First-principles data

Compound; Symmetry; System; Method; Remark; Result
TiSi; Pnma, orthorhombic; iron diffusing by the vacancy mechanism, on the Ti site, paired with a V_Ti, axes b < c < a, rich limits from the pure elements or spontaneous vacancy formation, competing phases ignored; PBEsol on r2SCAN geometries; "the same calculation in r2SCAN missed its lab check; diffusion in real samples may be far faster"; "activation energy of diffusion with equilibrium vacancies, Ti-rich 6.31 eV; activation energy of diffusion with equilibrium vacancies, Si-rich 4.61 eV"
H interstitial near where HfO2 meets the (0001) face of GaN; -; 4.6 Å inside the amorphous HfO2 from interface 2, where it meets the N face (000-1) of GaN, charge +1 geometry bonded to 1 O, charge -1 geometry bonded to 3 Hf; HISS; "one site in one model; a metastable level in HSE06; the H stays a proton, with its electrons on the stack's own atoms; not converged with the cell's size; the same calculation in HSE06 missed its lab check"; (0/-1) charge transition level above the VBM of GaN 2.08 eV
Pd(111) (clean surface); -; "C atom (in C2H5; bonded to 3 H and C; one of 2 alike) of reacted GaEt3 (split into C2H5Ga (on Pd) and 2 × C2H5 (on Pd)), surface coverage 0.95 nm⁻²"; RPBE ΔSCF on r2SCAN+rVV10 geometries; "its lab check passed, but had no case like this; other products may be lower"; E_B(C 1s) (E_F = 0, calibrated to one experimental line) 284.00 eV
one NH3 molecule on free-standing trigonal-prismatic (1H) monolayer MoS2 with a vacancy cluster of one Mo and all six surrounding S; -; -; r2SCAN+rVV10; "the empty opening is metastable; the gas bonds to the opening on its way, and may stay there; the molecule can also react with the sheet"; zero-point energy correction at the permeation transition state relative to the free gas 0.008 eV
amorphous-phase In2O3; -; O atom (bonded to 4 In at 2.08 to 2.33 Å), undefected host, quenched structure no. 5; HSE06 on r2SCAN geometries; "such values missed their lab check; a learned potential made the glass"; ¹⁷O quadrupole coupling constant (C_Q) 2.16 MHz
AlH2F adsorbed on the (10-11) facet of Ni2Al3 with Al as the terminating layer; -; -; detailed balance with unit sticking on r2SCAN+rVV10//rev-vdW-DF2; the same calculation in rev-vdW-DF2 missed its lab check on binding energies; "lg(k_des/s⁻¹) at T = 200 °C -9.1; lg(k_des/s⁻¹) at T = 300 °C -4.6; lg(k_des/s⁻¹) at T = 400 °C -1.4"
W substituting for Cu at the (112)[1-10] symmetric tilt grain boundary in θ-CuAl2; -; substituting for Cu 0.2 Å from the boundary plane, one solute atom per 0.83 nm²; r2SCAN; not checked against measurements; segregation energy E_seg (zero: solute substituting in bulk CuAl2, negative: bound) -0.73 eV
atomic Cl on Si-terminated Mo3Si(110) with 14.8 Si per nm² preadsorbed; -; 1.35 nm² of surface per periodic cell; rev-vdW-DF2; "the surface itself rearranges; the layer rearranges into a higher form than its reference, and a lower one may exist; the layer has a lower arrangement that the search missed"; d(Cl_ads–Si_surf), shortest 2.09 Å